C12H12BrPS [#2] was studied in r²SCAN+rVV10 shifted to the HSE06 gap, where its direct absorption onset at α = 1 μm⁻¹ equals 3.45 eV, its computed optical absorption onset relative to Eg equals 0.03 eV, its direct absorption onset at α = 10 μm⁻¹ equals 3.79 eV, its α_dir(589 nm) equals 0.00 per μm and its η_max of an ideal 0.5 μm thick solar cell (direct transitions only) equals 1.5 %.